Computed values

[PBEsol] cubic K2Sn2O3: lattice parameter a = 8.317 Å